Simulation summary

Ni<sub>5</sub>Cu<sub>5</sub>Ti<sub>2</sub> (Pmma, #51), 2:2 superlattice by r2SCAN+rVV10 -> mean density of states in a window of roughly ±0.4 eV centred on E<sub>F</sub> 0.546 states/eV per atom
PtPdV (Pmmn, #59), 2:2 superlattice by rSCAN -> mean density of states in a window of roughly ±0.4 eV centred on E<sub>F</sub> 0.742 states/eV per atom
ordered Mo<sub>0.5</sub>W<sub>0.5</sub>Al<sub>5</sub> (P312, #149), 1:1 superlattice by HSE -> mean density of states in a window of roughly ±0.4 eV centred on E<sub>F</sub> 0.148 states/eV per atom, G<sub>Hill</sub> 108.9 GPa, polycrystalline Young's modulus (Hill) 257.1 GPa, maximum zone-centre phonon frequency ω<sub>max</sub> of the modelled cell 418.5 cm⁻¹, VRH Poisson's ratio 0.181, polycrystalline P-wave velocity 7.463 km/s
RhCoNb<sub>6</sub> (Pm-3, #200), 1:1 superlattice by r²SCAN -> mean density of states in a window of roughly ±0.4 eV centred on E<sub>F</sub> 0.875 states/eV per atom
YGe<sub>3</sub> (Cmcm, #63) by HISS -> mean density of states in a window of roughly ±0.4 eV centred on E<sub>F</sub> 0.255 states/eV per atom
RhNiAu<sub>2</sub>O<sub>4</sub> (R-3m, #166), 1:1 superlattice by r²SCAN -> mean density of states in a window of roughly ±0.4 eV centred on E<sub>F</sub> 0.327 states/eV per atom, spin polarization near E<sub>F</sub> 57.40 %
Pd3Sn (Pmmn) by GGA-PBEsol -> mean density of states in a window of roughly ±0.4 eV centred on E<sub>F</sub> 0.407 states/eV per atom
Zr<sub>6</sub>Si<sub>2</sub>BC (C2/m, #12), 1:1 superlattice by GGA-PBEsol -> mean density of states in a window of roughly ±0.4 eV centred on E<sub>F</sub> 0.724 states/eV per atom